- bare ruthenium(0001), reaction Hf(NMe2)4 → C8H23HfN4* + H* (by C-H scission; Hf(NMe2)4 = tetrakis(dimethylamido)hafnium) at a full inhibitor layer of chlorotrimethylsilane (bound by SiMe3Cl → SiC3H8Cl* + ½ H2; 1.9 per nm²), less one molecule per cell,, 1.57 nm² cell: r2SCAN+rVV10 (remark: the inhibitors move aside, over an unknown barrier; the reference layer relaxed to a lower form) reacting C-H distance at the transition state 1.53 Å, reacting H-Ru distance at the transition state 1.65 Å, reacting C-Ru distance at the transition state 2.28 Å
- bare tungsten(110), reaction HfCp(NMe2)3 → C11H22HfN3* + H* (by C-H scission; HfCp(NMe2)3 = (cyclopentadienyl)tris(dimethylamido)hafnium) at a full inhibitor layer of aniline (bound by aniline → C6H6N* + ½ H2; 2.0 per nm²), less one molecule per cell,, 1.48 nm² cell: r2SCAN+rVV10 (remark: an unconfirmed saddle) reacting C-H distance at the transition state 1.57 Å, reacting H-W distance at the transition state 1.85 Å, reacting C-W distance at the transition state 3.49 Å